Calculated properties

Within HSE06 hybrid DFT, P42/nmc tetragonal Hf0.5Zr0.5O2:(Y,F), Y on 3.12% of cation sites, F on 1.56% of anion sites (unstressed, disorder represented by a single Zr16Hf15YO63F quasirandom cell) (remark: not checked against measurements) is found to have a shortest edge of the pseudocubic cell of 5.078 Å, a middle edge of the pseudocubic cell of 5.078 Å and a longest edge of the pseudocubic cell of 5.205 Å.
Within DFT-LDA, the polar Pca2₁ phase of ZrO2 with 6.25 cat.% In and compensating vacancies on 1.56% of O sites (polar-phase (001) in-plane lattice, ε∥ = +2%, this phase in its lowest-energy epitaxial orientation, single quasirandom Zr30In2O63 supercell) (remark: not checked against measurements) is found to have a shortest edge of the pseudocubic cell of 4.957 Å, a middle edge of the pseudocubic cell of 5.125 Å and a longest edge of the pseudocubic cell of 5.316 Å.
Within r2SCAN meta-GGA, the antipolar Pbca phase of HfO2 with La substituted on 12.5% of the cation sites and 3.12% of the O sites vacant for charge compensation (polar-phase (111) in-plane lattice, ε∥ = -2%, this phase in its lowest-energy epitaxial orientation, single quasirandom Hf28La4O62 supercell) (remark: not checked against measurements) is found to have a shortest edge of the pseudocubic cell of 5.033 Å, a middle edge of the pseudocubic cell of 5.141 Å and a longest edge of the pseudocubic cell of 5.259 Å.
Within DFT (PBEsol), P21/c Hf0.5Zr0.5O2 with 6.25% of the cations replaced by La and 3.12% by W (unstressed, disorder represented by a single Zr15Hf14La2WO64 quasirandom cell) (remark: not checked against measurements) is found to have a shortest edge of the pseudocubic cell of 5.151 Å, a middle edge of the pseudocubic cell of 5.222 Å and a longest edge of the pseudocubic cell of 5.315 Å.
Within DFT (PBEsol), polar orthorhombic (Pca21) Hf0.5Zr0.5O2 with Ba on 6.25% of the cation sites and compensating vacancies on 3.12% of the O sites (clamped to the polar phase's (001) plane at -2% biaxial strain, in its own lowest orientation, one quasi-random Hf15Zr15Ba2O62 cell) (remark: not checked against measurements) is found to have a shortest edge of the pseudocubic cell of 4.932 Å, a middle edge of the pseudocubic cell of 5.180 Å and a longest edge of the pseudocubic cell of 5.306 Å.
La/Ta co-substituted Pca2₁ ZrO2 (La on 6.25% of cation sites, Ta on 6.25% of cation sites) (polar-phase (001) in-plane lattice, ε∥ = -2%, this phase in its lowest-energy epitaxial orientation, single quasirandom Zr28La2Ta2O64 supercell) was studied in r2SCAN+rVV10 (remark: not checked against measurements), where its shortest edge of the pseudocubic cell equals 4.995 Å, its middle edge of the pseudocubic cell equals 5.185 Å and its longest edge of the pseudocubic cell equals 5.312 Å.
Within HSE06 hybrid DFT, the tetragonal P42/nmc phase of ZrO2 with 12.5% of its cations replaced by Al, one adjacent cation plane after another along the c axis of the polar phase, and 3.12% of its O atoms removed for charge neutrality (supercell of Zr28Al4O62, σij = 0 for all components) (remark: not checked against measurements; the tetragonal cell is distorted, and is tetragonal only on average) is found to have a shortest edge of the pseudocubic cell of 5.046 Å, a middle edge of the pseudocubic cell of 5.078 Å and a longest edge of the pseudocubic cell of 5.223 Å.
Within HSE06 hybrid DFT, P21/c monoclinic Hf0.5Zr0.5O2 with cation-site Y (6.25%) and anion-site H (3.12%) (unstressed, disorder represented by a single Hf15Zr15Y2O62H2 quasirandom cell) (remark: not checked against measurements) is found to have a shortest edge of the pseudocubic cell of 5.157 Å, a middle edge of the pseudocubic cell of 5.188 Å and a longest edge of the pseudocubic cell of 5.328 Å.
P21/c monoclinic ZrO2 with cation-site Y (6.25%) and anion-site H (3.12%) (unstressed, disorder represented by a single Zr30Y2O62H2 quasirandom cell) was studied in DFT-LDA (remark: not checked against measurements), where its shortest edge of the pseudocubic cell equals 5.109 Å, its middle edge of the pseudocubic cell equals 5.177 Å and its longest edge of the pseudocubic cell equals 5.265 Å.
La+V co-substituted Hf0.5Zr0.5O2 with the tetragonal P42/nmc structure (cation-site fractions: 9.38% La, 9.38% V) (unstressed, disorder represented by a single Hf13Zr13La3V3O64 quasirandom cell) was studied in HSE06 hybrid DFT (remark: not checked against measurements; the tetragonal cell is distorted, and is tetragonal only on average), where its shortest edge of the pseudocubic cell equals 5.130 Å, its middle edge of the pseudocubic cell equals 5.158 Å and its longest edge of the pseudocubic cell equals 5.237 Å.
Within r2SCAN+rVV10, antipolar orthorhombic Pbca HfO2 with cation fractions of 6.25% yttrium and 6.25% niobium (polar-phase (001) in-plane lattice, ε∥ = -2%, this phase in its lowest-energy epitaxial orientation, single quasirandom Hf28Y2Nb2O64 supercell) (remark: not checked against measurements) is found to have a shortest edge of the pseudocubic cell of 4.930 Å, a middle edge of the pseudocubic cell of 5.135 Å and a longest edge of the pseudocubic cell of 5.231 Å.
Within r2SCAN meta-GGA, antipolar orthorhombic (Pbca) HfO2 with Ba on 6.25% of the cation sites and compensating vacancies on 3.12% of the O sites (clamped to the polar phase's (001) plane at 0% biaxial strain, in its own lowest orientation, one quasi-random Hf30Ba2O62 cell) (remark: not checked against measurements) is found to have a shortest edge of the pseudocubic cell of 5.030 Å, a middle edge of the pseudocubic cell of 5.119 Å and a longest edge of the pseudocubic cell of 5.295 Å.
polar orthorhombic (Pca21) Hf0.5Zr0.5O2 with Ti on 12.5% of the cation sites (clamped to the polar phase's (001) plane at -2% biaxial strain, in its own lowest orientation, one quasi-random Hf14Zr14Ti4O64 cell) was studied in r2SCAN+rVV10 (remark: not checked against measurements), where its shortest edge of the pseudocubic cell equals 4.896 Å, its middle edge of the pseudocubic cell equals 5.131 Å and its longest edge of the pseudocubic cell equals 5.254 Å.
Pr-doped monoclinic Hf0.5Zr0.5O2 (P21/c) with Pr on 18.8% of cation sites and charge-compensating vacancies on 4.69% of O sites (unstressed, disorder represented by a single Hf13Zr13Pr6O61 quasirandom cell) was studied in DFT-LDA (remark: not checked against measurements; the monoclinic phase is strongly distorted), where its shortest edge of the pseudocubic cell equals 5.174 Å, its middle edge of the pseudocubic cell equals 5.210 Å and its longest edge of the pseudocubic cell equals 5.307 Å.
Within r2SCAN meta-GGA, non-polar orthorhombic (Pbcn) Hf0.5Zr0.5O2 with S on 1.56% of the anion sites (unstressed, disorder represented by a single Hf16Zr16O63S quasirandom cell) (remark: not checked against measurements) is found to have a shortest edge of the pseudocubic cell of 4.971 Å, a middle edge of the pseudocubic cell of 5.237 Å and a longest edge of the pseudocubic cell of 5.734 Å.
orthorhombic antipolar Hf0.75Zr0.25O2 (space group No. 61, Pbca) containing uncompensated oxygen vacancies on 6.25% of the O sublattice (unstressed, disorder represented by a single Hf24Zr8O60 quasirandom cell) was studied in DFT (PBEsol) (remark: not checked against measurements), where its shortest edge of the pseudocubic cell equals 4.998 Å, its middle edge of the pseudocubic cell equals 5.019 Å and its longest edge of the pseudocubic cell equals 5.221 Å.
Within r2SCAN meta-GGA, P42/nmc tetragonal ZrO2:(Y,Cl), Y on 6.25% of cation sites, Cl on 3.12% of anion sites (unstressed, disorder represented by a single Zr30Y2O62Cl2 quasirandom cell) (remark: not checked against measurements) is found to have a shortest edge of the pseudocubic cell of 5.154 Å, a middle edge of the pseudocubic cell of 5.170 Å and a longest edge of the pseudocubic cell of 5.312 Å.
Within r2SCAN meta-GGA, the antipolar Pbca polymorph of ZrO2 containing 6.25% aluminum in its cation sublattice and 3.12% hydrogen in its anion sublattice (unstressed, disorder represented by a single Zr30Al2O62H2 quasirandom cell) (remark: not checked against measurements) is found to have a shortest edge of the pseudocubic cell of 5.026 Å, a middle edge of the pseudocubic cell of 5.060 Å and a longest edge of the pseudocubic cell of 5.235 Å.
the antipolar Pbca polymorph of Hf0.5Zr0.5O2 containing 3.12% scandium in its cation sublattice and 1.56% hydrogen in its anion sublattice (unstressed, disorder represented by a single Zr16Hf15ScO63H quasirandom cell) was studied in r2SCAN meta-GGA (remark: not checked against measurements), where its shortest edge of the pseudocubic cell equals 5.025 Å, its middle edge of the pseudocubic cell equals 5.082 Å and its longest edge of the pseudocubic cell equals 5.246 Å.
Within DFT (PBEsol), antipolar orthorhombic Pbca Hf0.5Zr0.5O2 with cation fractions of 3.12% calcium and 6.25% tantalum (unstressed, disorder represented by a single Zr15Hf14Ta2CaO64 quasirandom cell) (remark: not checked against measurements) is found to have a shortest edge of the pseudocubic cell of 5.005 Å, a middle edge of the pseudocubic cell of 5.060 Å and a longest edge of the pseudocubic cell of 5.232 Å.
Pbcn-phase Hf0.5Zr0.5O2 with Mg and Ta substituting 6.25% and 12.5% of the cations, respectively (unstressed, disorder represented by a single Hf13Zr13Ta4Mg2O64 quasirandom cell) was studied in r2SCAN meta-GGA (remark: not checked against measurements), where its shortest edge of the pseudocubic cell equals 4.905 Å, its middle edge of the pseudocubic cell equals 5.205 Å and its longest edge of the pseudocubic cell equals 5.720 Å.
Within r2SCAN+rVV10, the polar Pca2₁ phase of Hf0.5Zr0.5O2 with 12.5 cat.% Y and compensating vacancies on 3.12% of O sites (polar-phase (001) in-plane lattice, ε∥ = +2%, this phase in its lowest-energy epitaxial orientation, single quasirandom Hf14Zr14Y4O62 supercell) (remark: not checked against measurements) is found to have a shortest edge of the pseudocubic cell of 5.022 Å, a middle edge of the pseudocubic cell of 5.181 Å and a longest edge of the pseudocubic cell of 5.360 Å.
non-polar orthorhombic (Pbcn) Hf0.5Zr0.5O2 with N on 3.12% of the anion sites and F on 3.12% of the anion sites (unstressed, disorder represented by a single Hf16Zr16O60N2F2 quasirandom cell) was studied in DFT (PBEsol) (remark: not checked against measurements), where its shortest edge of the pseudocubic cell equals 4.971 Å, its middle edge of the pseudocubic cell equals 5.195 Å and its longest edge of the pseudocubic cell equals 5.662 Å.
the antipolar Pbca phase of ZrO2 with Ga substituted on 6.25% of the cation sites and 1.56% of the O sites vacant for charge compensation (polar-phase (111) in-plane lattice, ε∥ = +1%, this phase in its lowest-energy epitaxial orientation, single quasirandom Zr30Ga2O63 supercell) was studied in DFT-LDA (remark: not checked against measurements), where its shortest edge of the pseudocubic cell equals 4.998 Å, its middle edge of the pseudocubic cell equals 5.050 Å and its longest edge of the pseudocubic cell equals 5.209 Å.